Simulation summary

- Ba4Tl3InBiAs3 (space group Cm): PBEsol (remark: doubtful) electron effective mass m* 0.61 m₀
- Li2CuVS3Se (space group Cm): r²SCAN+SOC electron effective mass m* 2.10 m₀
- CsSrH2F (space group P4/mmm): SOGGA electron effective mass m* 0.42 m₀
- rhombohedral In4Al3NP6 (space group R3m): HSE06 electron effective mass m* 0.18 m₀